Calculated properties

According to hybrid DFT (HSE06), interstitial H in amorphous In-W-Zn oxide (In:W:Zn = 3:1:2) (mean over 5 sites with 1 In + 1 Zn around the site) (remark: a learned potential made the glass; not checked against measurements) has a minimum barrier for a single hop converting M–H to hydroxyl, q = -1 of 1.02 eV. At the r2SCAN with HSE06 band edges level, W at the Zr position in zircon (ZrSiO₄) shows a zero-phonon energy for electron capture at a centre of charge +2 of 3.77 eV, a relaxation energy E_rel (electron capture, initial charge +2) of 0.84 eV, an avg. phonon energy (e⁻ capture at q = +2) of 102 meV, a lower bound to the Huang-Rhys S factor for electron capture at a centre in charge state +2 of 8.2, a classical ΔEb for nonradiative electron capture at charge +2 of 2.54 eV and a spectral width of the emission at room temperature (e⁻ capture, initial q = +2) of 0.70 eV. According to r2SCAN+rVV10, a free-standing (010) slab of polar orthorhombic (Pca21) ZrO₂ with 6 cation layers (P ∥ c, 2 × (O → NH) per face, 27 Å² cell) (remark: not checked against measurements; the bare film is only metastable) has a reaction energy ΔE per replacement of O with NH on the pristine film, consuming NH₃ and releasing H₂O (negative if favourable) of 0.921 eV. At the HSE06 on r2SCAN geometries level, a Zn atom (neighbours O at 1.87, 1.87 and 1.90 Å; nearest metal Zn at 2.74 Å; 3.6 Å from the defect) at interstitial H (charge +1; as a hydroxyl; nearest metals Zn at 2.4 Å, Zn at 2.5 Å, In at 2.6 Å, In at 2.9 Å and Zn at 2.9 Å) in indium zinc oxide (amorphous, 1 In per 3 Zn) (remark: such values missed their lab check; a learned potential made the glass; includes a lasting rearrangement of the glass) shows a ⁶⁷Zn NQCC (C_Q) of 57.4 MHz and an electric-field-gradient (EFG) asymmetry η of 0.21. At the DFT (r2SCAN) level, cleavage through a sheet of In on Mo sites in the (100) plane of Mo (Im-3m) (2.52 In per nm² or 1 per 4 primitive cells of the plane, neutral cell, cut between atomic planes 1.58 Å apart, with In in the crystal before cleaving) (remark: r2SCAN probably overstates the clean faces' magnetism) shows a Bader charge on In of -0.08 e, a d_min(In-Mo) of 2.804 Å and a sheet-normal dilatation of 0.07 Å. According to hybrid DFT (HSE06), Pt at the Ca position in fluorite CaF₂ (remark: this charge state isn't settled) has a minimum Pt–F interatomic distance in charge state -1 of 2.10 Å, a magnitude of the Pt displacement from its lattice site for defect charge -1 of 1.13 Å, a minimum Pt–F interatomic distance in charge state -2 of 2.01 Å, a magnitude of the Pt displacement from its lattice site for defect charge -2 of 1.26 Å, a minimum Pt–Ca interatomic distance in charge state -4 of 2.74 Å and a magnitude of the Pt displacement from its lattice site for defect charge -4 of 1.31 Å. According to r2SCAN molecular dynamics, the recoil ejection of Cl from the surface of initially bare α-Al2O3(0001), then modified (added HCl: 0.7 per nm²) (outermost Cl atom with 1 Cl-Al bond to the surface, 6.718 eV recoil along the outward surface normal, 1.37 nm² cell, 0 K, single trajectory) has a height gained by the chlorine atom after 8.79 fs of 0.52 Å, a height gained by the chlorine atom after 19.29 fs of 1.06 Å, a height gained by the chlorine atom after 29.79 fs of 1.54 Å, a height gained by the chlorine atom after 41.79 fs of 2.03 Å and a height gained by the chlorine atom after 55.29 fs of 2.51 Å. According to r2SCAN on HSE06 geometries, a Si–vacancy defect pair (Si_B–V_N) in zinc-blende BN (charge +1, spin 1/2, about Cs symmetry, nucleus: B with 4 N at 1.54 to 1.57 Å, 2.54 Å from the atom with the most spin, mean of 2 alike) has a ¹¹B quadrupolar coupling constant CQ of -0.27 MHz and a Voronoi spin population of the atom of 0.004 electrons. At the optB88-vdW//rev-vdW-DF2 level, CH₂OH adsorbed on Ru(0001) with an O precoverage of 11.8 nm⁻² (1.02 nm² surface supercell) (remark: the same calculation in rev-vdW-DF2 missed its lab check on clean surfaces) shows a ΔE_form with CH₄, H₂O and H₂ gases as the energy reference of 1.17 eV and a weakening of adsorption relative to the clean surface (positive if weaker) of 0.35 eV. At the ωB97M-V without VV10//ωB97X-D3(BJ) level, gaseous MgCp(NEt2) (name: (cyclopentadienyl)(diethylamido)magnesium) (remark: not checked against measurements) shows a static electronic polarizability (αxx + αyy + αzz)/3 of 19.8 Å^3. According to DFT (r2SCAN), an O atom (bonded to 2 In and 1 Zn; 2.64 Å from the defect) at an O vacancy (charge +2; the missing O was bonded to 3 In; nearest metals In at 1.8 Å, In at 2.4 Å, In at 2.5 Å, In at 3.2 Å and In at 3.3 Å) in a-In–Ga–Zn–O with cation ratio In:Ga:Zn = 10:1:1 (remark: such values missed their lab check; a learned potential made the glass; the sign means little, as η is near 1) has a ¹⁷O quadrupolar coupling constant C_Q of -4.37 MHz and an electric-field-gradient (EFG) asymmetry η of 0.90. According to DFT (r2SCAN), gallium vacancy in the vicinity of the interface between a pseudomorphic In₀.₅Ga₀.₅As layer and InP(001) (2.3 Å into the In₀.₅Ga₀.₅As from interface 1, site bonded to 4 As) (remark: one site in one model; the defect moves or rebonds away from this site; not converged with the cell's size; the same calculation in HSE06 missed its lab check) has an effective correlation energy U for defect charge q = 0 of -0.14 eV, an effective correlation energy U for defect charge q = -1 of -0.19 eV and an effective correlation energy U for defect charge q = -2 of 0.33 eV. According to r2SCAN+rVV10//rev-vdW-DF2, HI on Si-terminated tetragonal WSi₂(112) with 14.5 preadsorbed F atoms per nm² (1.24 nm² surface supercell) (remark: the same calculation in rev-vdW-DF2 missed its lab check on clean surfaces; the surface itself rearranges; the layer rearranges into a lower form than its reference; the layer has a lower arrangement that the search missed; may include a further rebuilding of the surface) has an adsorption energy (negative values indicate binding) of -0.27 eV. According to HSE06 on r2SCAN geometries, an interstitial Ta atom in amorphous hydrogenated silicon carbonitride, a-SiCN:H, containing 39 at.% H (net charge +1, Fermi energy at midgap, cell average over ground-state sites) (remark: not checked against measurements; the glass is a bond-switching model) has a solution energy with a gas-phase Ta atom as reference of -5.42 eV. At the r2SCAN on r2SCAN+rVV10 geometries level, the reaction Hf-O + H2S → Hf-SH + H-O of one molecule with one Hf-O bond in non-crystalline HfSiO₄ (one representative bond, d(Hf–O) = 2.02 Å, forming ∠Hf–O–Hf = 113° and 147°, attacked Hf bound to 6 O, leaving O to 3 Hf) (remark: the same calculation in r2SCAN+rVV10 missed its lab check on reaction energies; a learned potential made the glass; other bonds change too; the search is unsure in glasses with a metal; the attacked bond doesn't fully break; includes a lasting rearrangement of the glass) shows a ΔE_rxn (vs. free molecule + empty glass, negative = favourable) of 1.08 eV. According to optB86b-vdW on r2SCAN geometries, Ta at the Ni position in Ni₂Si (Pnma, No. 62) (most stable of the symmetry-inequivalent sites) (remark: not checked against measurements) has a Ta impurity formation energy, referenced to bulk Ta and bulk Ni of 1.10 eV. At the hybrid DFT (HSE06) level, Fe on Ga's site next to interstitial H in beta-Ga2O3 (C2/m) (in its lowest form at each charge) (remark: the supercell may bias an open shell's anisotropy; not checked against measurements) shows a change in formation energy per unit tensile biaxial strain in the (001) plane for charge state +1 with the Fermi level at the valence band maximum of -68 meV/% and a formation energy strain slope, uniaxial tension ∥ [100], q = +1, EF − E_VBM = 0 of -22 meV/%. According to DFT (r2SCAN), interstitial C in PtAl2 (Fm-3m) (most stable site, C takes a site of Pt and pushes that atom out, C next to 5 Al, host Pt displaced off the lattice sites) has a ħω_min of the three C normal modes (frozen host) of 48 meV, an intermediate ħω of the three localized C modes in a rigid host lattice of 54 meV and a vibrational quantum hν of C in a rigid host (stiffest of three modes) of 56 meV. According to HISS, a Sn–H defect pair (Sn_Hf–Hᵢ) in baddeleyite-type HfO₂ (total magnetization (μB): 0 for q = -1, 1 for q = -2, metastable minimum for q = -2) (remark: one charge is never the lowest (negative U); the pair isn't bound at some charges; this method missed its lab check) has a (−/2−) charge transition level above the VBM of 6.00 eV and a (−/2−) charge transition level below the CBM of 0.58 eV. According to rev-vdW-DF2, Al(C₂H₅)₂F* on Al-terminated NiAl(100) (remark: some starts fell apart, so it may be short-lived) has a ΔE_ZPE,ads of 0 eV, a net Bader charge of the adsorbate of -0.98 e, a work function change upon adsorption at one adsorbate per 1.0 nm² of -0.21 eV and a maximum harmonic vibrational wavenumber of the adsorbate of 3005 cm^-1. At the r2SCAN+rVV10 level, the etch step (*Si)SiI3 + I(g) → *Si• + SiI4(g) (I• breaking the last Si-Si back bond; once the site has reacted with 2 HI) on Si(111):H with one H per top Si (surface unit cell of 1.15 nm²) (remark: this method missed its lab check on barriers; its electronic state is in doubt; other bonds change too; semilocal DFT tends to lower or remove radicals' barriers; the path was followed in a higher electronic state) shows an activation barrier relative to the adsorbed state of 1.17 eV and a reverse barrier from the adsorbed products of 2.58 eV. At the r2SCAN ΔSCF level, an In atom (neighbours O at 1.98, 2.05 and 2.06 Å; nearest metal Ga at 3.29 Å; 2.38 Å from the defect) at an O vacancy (charge +2; the missing O was bonded to 2 In and 2 Zn; nearest metals In at 2.4 Å, In at 2.4 Å, Zn at 2.6 Å, Zn at 3.4 Å and Zn at 3.5 Å) in a-In–Ga–Zn–O with cation ratio In:Ga:Zn = 2:1:3 (remark: not checked against measurements; a learned potential made the glass; without the cell's charged background, about 0.2 eV higher per unit of positive charge) shows a ΔBE(In 3d) relative to the In mean in the defect-free film of 1.20 eV. According to r2SCAN on r2SCAN+rVV10 geometries, the reaction Si-O + CH3OH → Si-OCH3 + H-O of one molecule with one Si-O bond in organosilicate glass (SiCOH) with one methyl group to three Si (modelled as Si30C10O55H30) (mean over 3 typical bonds) (remark: the same calculation in r2SCAN+rVV10 missed its lab check on reaction energies; the glass is a bond-switching model) has a ΔE_rxn (vs. free molecule + empty glass, negative = favourable) of 0.70 eV. According to DFT (r2SCAN), Au segregated to a substitutional site at the Σ5 (210)[001] STGB in fcc Cu (30-site bicrystal (narrowest width 3.6 Å, GBs 12 Å apart) with one Au per 0.14 nm² of GB, stretched normal to the GB plane at 0 K with the lateral cell vectors frozen) (remark: not checked against measurements; too small to tell from the scatter between runs) has a segregation-induced change in ideal GB tensile strength relative to the clean GB of 0.5 %. At the G0W0@ωB97X-D3(BJ)//ωB97X-D3(BJ) level, gaseous HfCp2Me (name: bis(cyclopentadienyl)(methyl)hafnium) (remark: not checked against measurements) shows an ionisation energy of occupied level 1, counted from the highest, degenerate levels grouped of 5.5 eV, an ionisation energy of occupied level 2, counted from the highest, degenerate levels grouped of 8.7 eV, an ionisation energy of occupied level 3, counted from the highest, degenerate levels grouped of 8.9 eV, an ionisation energy of occupied level 4, counted from the highest, degenerate levels grouped of 9.3 eV, an ionisation energy of occupied level 5, counted from the highest, degenerate levels grouped of 9.4 eV and an ionisation energy of occupied level 6, counted from the highest, degenerate levels grouped of 12.6 eV. At the DFT (r2SCAN) level, Ru at the Zn position in ZnO (spin state with total moment 1 μB for defect charge +3 and 0 μB for defect charge +2) (remark: one charge would lose its carrier to a band; this method missed its lab check) shows a (3+/2+) charge transition level above the VBM of -0.31 eV and a (3+/2+) charge transition level below the CBM of 1.57 eV. At the r2SCAN+rVV10 level, one NO molecule in hydrogenated amorphous silicon carbide (SiC:H) with 42% H (modelled as Si40C44H60) (at one cell's bottleneck, centred 1.84 Å from the nearest atom of the undisturbed glass, closest contact N to H 1.84 Å, at the transition state) (remark: the glass is a bond-switching model; the search can miss sites where the gas takes an electron or reacts; for the intact gas, which may also react with the glass) shows a q_Bader(molecule) of -0.21 e, a ratio of the molecule's spin magnetic moment to its gas-phase value of 0.94, an intramolecular bond distance of 1.182 Å, a Δr_max of the host atoms of 0.90 Å and a glass deformation energy E_def of 0.58 eV. According to DFT-LDA, anatase TiO₂:Be,W (1 Be and 1 W at Ti sites, 16-formula-unit cell) (lowest in energy of the arrangements tried, cell shape and volume relaxed, space group P1, parent anatase cell axes with a ≤ b) (remark: the same calculation in r2SCAN+rVV10 missed its lab check; the cell is polar, so this may be a frozen ferroelectric's response) has a polar soft-mode frequency ωSM along a of 225 cm^-1, a frequency of the soft mode polarized along b of 247 cm^-1, a wavenumber of the soft transverse optical phonon polarised along c of 328 cm^-1, a fraction of the a-axis ionic permittivity due to the soft mode of 0.13, a soft-mode dielectric strength normalised to the sum over all polar phonons (E ∥ b) of 0.12 and a soft-mode share of the c-axis lattice permittivity of 0.20. According to transition-state theory on RPBE, a lone Hf adatom at a square-microfaceted A step on Ni(111) (remark: the same calculation in r2SCAN+rVV10 missed its lab check on barriers) has an intralayer hop rate per path on the terrace, 25 °C of 5.6e+10 s⁻¹. At the rev-vdW-DF2 level, inward diffusion of F at the Ru/Si-terminated CsCl-type RuSi(110) surface (most weakly bound atom of a 9.6 atoms/nm² F adlayer (7 per cell), the rest remaining adsorbed, from its most stable subsurface site within 2.15 Å of the surface to its most stable site at a depth of 2.15–4.3 Å) (remark: not checked against measurements; a host atom moved far off its site; metastable, as a structure with a displaced host atom lies over 1 eV lower; the saddle leads to a state with a displaced host atom; not the effective barrier, as the route passes a lower minimum that would trap the atom) shows a saddle-point energy relative to the initial site, ZPE not included of 0.18 eV. According to optB88-vdW//rev-vdW-DF2, the reaction Ir(C2H4)2(Cp)* → Ir(C2H4)2* + (Cp)* on Ir(111) precovered with 7.4 O per nm² (1.61 nm² surface supercell) (remark: the same calculation in rev-vdW-DF2 missed its lab check on clean surfaces' barriers; the barrier may be far too high, as the path may not begin at the reactant's lowest pose; the clean surface's value is doubtful; DFT didn't follow the whole path) has a difference in gas-referenced transition-state energy between the covered and clean surfaces (covered − clean) of 0.46 eV. At the r2SCAN-D4//ωB97X-D3(BJ) level, the gas-phase dissociative ionization e⁻ + GaMe3(thf) → GaMe2(thf) + CH3⁺ + 2 e⁻ (thf: tetrahydrofuran) (remark: not checked against measurements) shows a thermochemical reaction threshold ΔE(0 K) of 13.28 eV.